a-InGaZnO₄ obtained at a quenching rate of 3 K ps⁻¹, 24 In atoms, pristine structure from quench run 3
functional: r2SCAN with semicore states
remark: such values missed their lab check, which had only other elements; a learned potential made the glass
mean size of the quadrupole coupling C_Q of ¹¹⁵In (over all): 220 MHz
mean size of the quadrupole coupling C_Q of ¹¹⁵In (over the 9 bonded to 5 O): 221 MHz
mean size of the quadrupole coupling C_Q of ¹¹⁵In (over the 14 bonded to 6 O): 212 MHz